First-principles data

Formula  Symmetry  Case  Theory  Remark  Result
CaO (calcium oxide)  #225  (110)[1-10] shear loading, all other σ_ij = 0  DFT-PBEsol  not checked against measurements; in r2SCAN an instability sets in before the peak  shear strain (engineering) at peak stress 24.5 %
O2(ads) on Ni2Al3(10-11) with Al termination  -  -  rev-vdW-DF2  some starts fell apart, so it may be short-lived  change in zero-point vibrational energy (ZPVE) upon adsorption 0.03 eV; q_Bader(ads) -1.78 e; ΔΦ upon adsorption (1 adsorbate per 1.21 nm²) 0.41 eV; highest-frequency harmonic mode of the adsorbate 555 cm⁻¹
ferroelectric Pca2_1 Hf0.5Zr0.5O2(111) film sandwiched between Ru(0001) electrodes under short-circuit conditions  -  6 cation planes thick, ordered alloy, hcp Ru strained to fit the film, abrupt single-domain model, polarization counted from cubic fluorite, with Mg in place of all the outermost cations and 1 O removed for each outermost cation at its top interface, polarized away from the top interface  PBEsol on r2SCAN+rVV10 geometries  not checked against measurements  Φ_n(top interface) − Φ_n(stoichiometric top interface) 0.99 eV
GaAs(100) (2×2) with As-dimer termination, one H on each dimer  -  etch step *AsH + HI(g) → I (on 2 Ga) + *AsH-H (HI splitting its H-I bond), periodic surface cell, 1.28 nm² in area  transition-state theory on ωB97M-V//r2SCAN+rVV10  not checked against measurements  log10 of the rate of passing over the activation barrier in s⁻¹ per available site, gas reactant at 1 Torr, 25 °C -6.1; log10 of the rate of passing over the activation barrier in s⁻¹ per available site, gas reactant at 1 Torr, 250 °C -2.3; log10 of the rate of passing over the activation barrier in s⁻¹ per available site, gas reactant at 1 Torr, 600 °C -0.1; log10 of the kinetic constant in s⁻¹ for the adsorbed molecule passing over the barrier at 25 °C -0.8; log10 of the kinetic constant in s⁻¹ for the adsorbed molecule passing over the barrier at 250 °C 5.0; log10 of the kinetic constant in s⁻¹ for the adsorbed molecule passing over the barrier at 600 °C 8.1
zircon-type ZrSiO4  -  nitrogen atom occupying an oxygen lattice site, total spin moment of 1 μB in the +2 charge state and 0 μB in the +1 charge state, with a metastable structure in the +2 charge state  DD-r2SCAN  one charge is never the lowest (negative U); the same atoms are lower as another defect; such barriers missed their lab check, and real ones can be far lower  nonradiative hole capture barrier in the Marcus approximation, charge state +1 before capture 0.01 eV
a bilayer of ZrSSe (Se-Zr-S from the bottom) on GaSe in AbbA BcA stacking  -  sites lettered from the bottom, anions in capitals, strained to a common lattice  HSE06-D3(BJ) on r2SCAN+rVV10 geometries  not checked against measurements  electrostatic potential of the top vacuum region relative to the bottom one 4.0 mV
WSi2  I4/mmm  dissolved Rh, rich limits set by the pure elements or spontaneous vacancies, ignoring other compounds  RPBE on r2SCAN geometries  the same calculation in r2SCAN missed its lab check; may not be converged with the cell's size; this route is in doubt  equilibrium activation energy for diffusion by the W vacancy mechanism, relative to its most stable site (W-rich limit) 8.91 eV; equilibrium activation energy Q for diffusion via Si vacancies in the W-rich limit, measured from its lowest-energy site 2.56 eV; equilibrium activation energy Q for diffusion via W vacancies in the Si-rich limit, measured from its lowest-energy site 8.00 eV; equilibrium activation energy for diffusion by the Si vacancy mechanism, relative to its most stable site (Si-rich limit) 4.38 eV
TiAlN2  #141  He trapped at a vacancy of N  r2SCAN+rVV10 on rescaled r2SCAN geometries  not checked against measurements  log₁₀ c_v for 50% He trapping at 100 °C (c_v in vacancies per host atom) -20.6; log₁₀ c_v for 50% He trapping at 400 °C (c_v in vacancies per host atom) -11.6; log₁₀ c_v for 50% He trapping at 800 °C (c_v in vacancies per host atom) -7.5
C (carbon)  #227  magnesium–vacancy defect pair (Mg_C–Va_C), lowest-energy configuration for each charge state  DFT-r2SCAN  -  lowest principal value of the defect elastic dipole, q = -2, Fermi energy at the valence-band maximum (expansion positive) 0.7 eV; intermediate principal value of the elastic dipole tensor (positive = expansive) for charge state -2, Fermi level at the VBM 26.8 eV; P_1 in the -2 charge state for E_F = E_v (elastic dipole principal values ordered P_1 ≥ P_2 ≥ P_3, positive for dilatation of the crystal) 26.8 eV
Ni at the (10-13)[1-210] symmetric tilt grain boundary in hcp Ru  -  dopant on Ru site, 1.5 dopant atoms/nm²  PBEsol + Landauer transport  the same calculation in r2SCAN missed its lab check on pure metals' clean boundaries; may not be converged  RA_doped − RA_clean 0.027 fΩ m²; specific resistance (resistance × area) 0.347 fΩ m²; average reflection probability R 37.8 %; G/A (Landauer) 1.089 ×10¹⁵ S/m²
HfZrO4 (HZO)  #7  silicon atom occupying a hafnium lattice site, total spin moment of 0 μB in the 0 charge state and 1 μB in the -1 charge state, with a metastable structure in the 0 charge state  HISS  one vibration describes it poorly; from an extrapolated curve; such barriers missed their lab check, and real ones can be far lower  classical activation energy for electron capture at charge 0, from the CC diagram 0.32 eV; Marcus electron-capture barrier, q = 0 0.17 eV
loss of one Br atom from adsorbed AlBr2 to the W(110) surface, leaving AlBr* and Br*  -  -  harmonic transition-state theory on RPBE//rev-vdW-DF2  -  log10 of the reverse reaction rate per site in s⁻¹ at unit coverages and 300 °C 8.8
amorphous ternary oxide containing indium and gallium in a mole ratio of 1 to 2  -  Ga atom (bonded to 4 O at 1.83 to 1.87 Å), undefected host, quenched structure no. 8  r2SCAN with semicore states  such values missed their lab check; a learned potential made the glass  C_Q(⁷¹Ga) -13.2 MHz
SiH2I2 on a GaN(0001) slab with NH2 on three out of four top Ga atoms and NH3 on the others  -  associative (non-dissociative) adsorption at 0.95 nm⁻²  rev-vdW-DF2//r2SCAN+rVV10  not checked against measurements; the slab has an unscreened polarization field  E_slab+ads − E_slab − E_ads,free -0.40 eV
SiHMe3 adsorbed on bare rutile TiO2(110)  -  associative (non-dissociative) adsorption at 0.87 nm⁻²  r2SCAN+rVV10  at best metastable, as a reacted form is lower in r2SCAN+rVV10  surface deformation energy 0.09 eV; E(adsorbate in adsorbed geometry) − E(relaxed free adsorbate) 0.05 eV; interaction energy between the deformed adsorbate and the deformed surface -1.08 eV; nonlocal dispersion contribution to the adsorption energy -0.39 eV
atomic O on the Cu(100) surface  -  the most weakly bound atom of an adsorbed layer of 5.1 O atoms/nm² (3 per cell), with the others left on the surface, most stable site  rev-vdW-DF2  -  largest O-induced displacement of a host atom (all O atoms in the cell combined) 0.32 Å; energy needed to deform the host lattice to accommodate all O atoms in the cell 0.50 eV